- BaAsSe3 [P21/c]: r²SCAN+rVV10 mean phonon frequency (Ba) 78 cm-1, mean phonon frequency (As) 217 cm-1, mean phonon frequency (Se) 124 cm-1
- BaLaAgS3 [Pnma]: r²SCAN+rVV10 mean phonon frequency (Ag) 91 cm-1, mean phonon frequency (Ba) 81 cm-1, mean phonon frequency (La) 114 cm-1, mean phonon frequency (S) 212 cm-1
- orthorhombic TlI: r²SCAN+rVV10 mean phonon frequency (Tl) 40 cm-1, mean phonon frequency (I) 61 cm-1
- pyrochlore Nd2Zr2O7: DFT (r2SCAN) mean phonon frequency (Nd) 119 cm-1, mean phonon frequency (Zr) 220 cm-1, mean phonon frequency (O) 403 cm-1
- FePdSbO6 [P-31c]: r²SCAN+U mean phonon frequency (Fe) 214 cm-1, mean phonon frequency (Pd) 277 cm-1, mean phonon frequency (Sb) 232 cm-1, mean phonon frequency (O) 476 cm-1
- Mn2PtSe6 [C2/m]: r²SCAN+rVV10 mean phonon frequency (Mn) 217 cm-1, mean phonon frequency (Pt) 142 cm-1, mean phonon frequency (Se) 154 cm-1
- Sr3SbBO3 [P63/mmc]: DFT (r2SCAN) mean phonon frequency (Sr) 125 cm-1, mean phonon frequency (Sb) 97 cm-1, mean phonon frequency (B) 883 cm-1, mean phonon frequency (O) 446 cm-1
- ordered W0.25Mo0.75Te0.5S1.5 [P-6m2]: r²SCAN+rVV10 mean phonon frequency (W) 166 cm-1, mean phonon frequency (Mo) 225 cm-1, mean phonon frequency (Te) 148 cm-1, mean phonon frequency (S) 315 cm-1
- SrY2O4 [Fd-3m]: DFT (r2SCAN) mean phonon frequency (Sr) 147 cm-1, mean phonon frequency (Y) 193 cm-1, mean phonon frequency (O) 380 cm-1
- CuIn5Se8 [F-43m]: r²SCAN+rVV10 mean phonon frequency (Cu) 104 cm-1, mean phonon frequency (In) 113 cm-1, mean phonon frequency (Se) 145 cm-1
- Nowotny–Juza LiZnAs: DFT (r2SCAN) mean phonon frequency (Li) 330 cm-1, mean phonon frequency (Zn) 132 cm-1, mean phonon frequency (As) 162 cm-1
- MgV2O6 [C2/m]: DFT (r2SCAN) mean phonon frequency (Mg) 259 cm-1, mean phonon frequency (V) 398 cm-1, mean phonon frequency (O) 446 cm-1
- Ti6CO2 [P-31m]: DFT (r2SCAN) mean phonon frequency (Ti) 237 cm-1, mean phonon frequency (C) 567 cm-1, mean phonon frequency (O) 432 cm-1
- InAlO3 [R-3]: DFT (r2SCAN) mean phonon frequency (In) 180 cm-1, mean phonon frequency (Al) 403 cm-1, mean phonon frequency (O) 479 cm-1
- K3GeO3(NH2) [P-1]: DFT (r2SCAN) mean phonon frequency (K) 133 cm-1, mean phonon frequency (Ge) 278 cm-1, mean phonon frequency (O) 381 cm-1, mean phonon frequency (N) 506 cm-1, mean phonon frequency (H) 1695 cm-1
- NaCl-type HoSe: DFT (r2SCAN) mean phonon frequency (Ho) 85 cm-1, mean phonon frequency (Se) 163 cm-1
- Cs2KMn(CN)6 [P21/c]: DFT (r2SCAN) mean phonon frequency (Cs) 45 cm-1, mean phonon frequency (K) 124 cm-1, mean phonon frequency (Mn) 303 cm-1, mean phonon frequency (C) 673 cm-1, mean phonon frequency (N) 485 cm-1
- ordered Ba0.5Sr0.5F [R-3m]: DFT (r2SCAN) mean phonon frequency (Ba) 88 cm-1, mean phonon frequency (Sr) 100 cm-1, mean phonon frequency (F) 200 cm-1
- Cu3CrSe4 [P-43m]: DFT (r2SCAN) mean phonon frequency (Cu) 138 cm-1, mean phonon frequency (Cr) 258 cm-1, mean phonon frequency (Se) 158 cm-1
- Pb3(IO3)2Cl4 [C2/c]: DFT (r2SCAN) mean phonon frequency (Pb) 59 cm-1, mean phonon frequency (I) 186 cm-1, mean phonon frequency (Cl) 133 cm-1, mean phonon frequency (O) 386 cm-1
- Na2ZnBr4 [Pnma]: r²SCAN+rVV10 mean phonon frequency (Na) 147 cm-1, mean phonon frequency (Zn) 150 cm-1, mean phonon frequency (Br) 97 cm-1
- α-GaPO4 [P3121]: DFT (r2SCAN) mean phonon frequency (Ga) 252 cm-1, mean phonon frequency (P) 654 cm-1, mean phonon frequency (O) 532 cm-1
- Ni2In-type MnPtGa: DFT (r2SCAN) mean phonon frequency (Mn) 165 cm-1, mean phonon frequency (Pt) 98 cm-1, mean phonon frequency (Ga) 167 cm-1
- ordered Sr0.8Ca0.2Te [I4/mmm]: r²SCAN+rVV10 mean phonon frequency (Sr) 110 cm-1, mean phonon frequency (Ca) 137 cm-1, mean phonon frequency (Te) 90 cm-1
- Ni2PdF6 [P-31m]: r²SCAN+U mean phonon frequency (Ni) 239 cm-1, mean phonon frequency (Pd) 163 cm-1, mean phonon frequency (F) 308 cm-1
- ordered Sr0.5Ca0.5SnO3 [Pmc21]: DFT (r2SCAN) mean phonon frequency (Sr) 149 cm-1, mean phonon frequency (Ca) 197 cm-1, mean phonon frequency (Sn) 219 cm-1, mean phonon frequency (O) 409 cm-1
- Ac4O2S3F2 [P-3m1]: DFT (r2SCAN) mean phonon frequency (Ac) 100 cm-1, mean phonon frequency (O) 323 cm-1, mean phonon frequency (S) 202 cm-1, mean phonon frequency (F) 275 cm-1
- Ho6MnTe2 [P-62m]: r²SCAN+rVV10 mean phonon frequency (Ho) 91 cm-1, mean phonon frequency (Mn) 156 cm-1, mean phonon frequency (Te) 104 cm-1
- Cr2TiO5 [Cmcm]: r²SCAN+U mean phonon frequency (Cr) 320 cm-1, mean phonon frequency (Ti) 323 cm-1, mean phonon frequency (O) 473 cm-1
- AuF [P21/m]: r²SCAN+rVV10 mean phonon frequency (Au) 126 cm-1, mean phonon frequency (F) 285 cm-1
- SrCa2F6 [I4/mmm]: DFT (r2SCAN) mean phonon frequency (Sr) 160 cm-1, mean phonon frequency (Ca) 219 cm-1, mean phonon frequency (F) 264 cm-1
- Bi2NiZrO6 [P21/c]: r²SCAN+U mean phonon frequency (Bi) 95 cm-1, mean phonon frequency (Ni) 202 cm-1, mean phonon frequency (Zr) 217 cm-1, mean phonon frequency (O) 361 cm-1